LiCdMoF6 in P-31c by r2SCAN+U => local magnetic moment on Mo 1.76 μ_B
RbNiUS3 in Cmcm by r2SCAN => local magnetic moment on Ni -0.72 μ_B, local magnetic moment on U 1.74 μ_B
NaMnTeO6 in P-31c by r2SCAN => local magnetic moment on Mn 1.98 μ_B
Cu3NpBr8 in R-3m by r2SCAN+rVV10 => local magnetic moment on Cu -0.23 μ_B, local magnetic moment on Np 3.02 μ_B
Ni2CoAl in F-43m by r2SCAN => local magnetic moment on Co 1.70 μ_B, local magnetic moment on Al -0.04 μ_B
Li4Cu3AcF12 in Im-3 by r2SCAN => local magnetic moment on Cu 0.55 μ_B, local magnetic moment on F 0.03 μ_B
Pu2(SO4)3 in C2/c by r2SCAN+U => local magnetic moment on Pu 4.43 μ_B
KNa2ZnF6 in P2_1/c by r2SCAN => local magnetic moment on Zn 0.31 μ_B